| crystal | system | theory | remark | result |
|---|---|---|---|---|
| gas-phase dissociative electron attachment e⁻ + AlH(vinyl) → Al(vinyl)⁻ + H | - | PBE0-D3(BJ)//ωB97X-D3(BJ) | not checked against measurements | thermochemical threshold energy at 0 K 1.72 eV |
| amorphous form of InGaZnO4 | O atom (neighbours Ga at 1.90 Å (which has 4 O), In at 2.11 Å (5 O), In at 2.13 Å (5 O); 2.66 Å from the defect) at an O vacancy holding one H (charge -1; as H on metal; the missing O was bonded to 1 In, 1 Ga and 1 Zn; nearest metals In at 1.8 Å, Zn at 1.9 Å, Ga at 2.1 Å, In at 2.7 Å and In at 3.5 Å) | r²SCAN | not checked against measurements; a learned potential made the glass; it may ionize in a larger cell; metals trap two of the electrons, and in HSE06 such forms are almost never as stable as charge +1; without the cell's charged background, about 0.2 eV higher per unit of positive charge; with the core hole its sign may differ | initial-state O 1s binding-energy shift (relative to its element's mean in the defect-free film) 0.29 eV; initial-state O 1s binding-energy shift (relative to the same atom without the defect) 0.42 eV |
| the reaction Ru(dmbd)(CO)3* + O* → Ru(CO)3* + CH3C(CH2)C(CH2)(CH3)O* on Ru(0001) precovered with 7.5 O per nm² | 1.59 nm² cell, dmbd: 2,3-dimethylbutadiene | optB88-vdW//rev-vdW-DF2 | the same calculation in rev-vdW-DF2 missed its lab check on clean surfaces' barriers; an adsorbed state may be short-lived; the barrier may be too high, as the path starts above the reactants' lowest state; only an estimate, as no saddle converged | activation barrier from the separately adsorbed reactants 2.64 eV |
| otherwise unpassivated AlN(10-10) surface | reaction In(CH3)3(g) + NH2* → NH(In(CH3)2)* + CH4(g) (exchange with a surface group; the two bonds swap partners) at a surface Al atom, H on an adjacent N, 1.23 nm² surface cell | HSE06-D3(BJ)//r2SCAN+rVV10 | not checked against measurements; the reference surface relaxed to a lower form; the surface rearranged as it relaxed | adsorption energy before reaction (negative if bound) -2.63 eV |
| RuCp2 adsorbed on α-quartz SiO2(0001) with 9.7 geminal silanols per nm² | undissociated, 0.70 molecules/nm² | r2SCAN+rVV10 | - | deformation energy of the surface 0.21 eV; deformation energy of the adsorbate 0.02 eV; interaction energy of the deformed adsorbate and surface -0.82 eV; nonlocal dispersion term of the adsorption energy -0.42 eV |
| Si(100)-(2×1) with one H on each dimer atom and adsorbed CF4 | undissociated, 0.85 molecules/nm² | ωB97M-V//r2SCAN+rVV10 | not checked against measurements | adsorption energy (negative if bound) -0.20 eV |
| arsenic-doped 3C-SiC (F-43m) with [As_Si] = 7.6×10²⁰ cm⁻³ (1.56% of that sublattice) | without spin-orbit coupling, periodic arrangement of neutral dopant atoms, undoped bulk r2SCAN cell dimensions | TASK on r2SCAN geometries | the same calculation in HSE06 missed its lab check | calculated change in the band gap (undoped host with as many electrons in jellium) -0.023 eV; optical effective mass (undoped host with as many electrons in jellium) 0.321 m_e; unscreened plasma energy (undoped host with as many electrons in jellium) 1.80 eV |
| elementary step SiI2N(C(CH3)(NCH3))(CH3)* → SiI2* + Me-amd* on CsCl-structured RuSi(110) with mixed Ru/Si termination | Me-amd: N,N'-dimethylacetamidinate | rev-vdW-DF2 | not checked against measurements | reaction energy (each species adsorbed separately) 0.27 eV |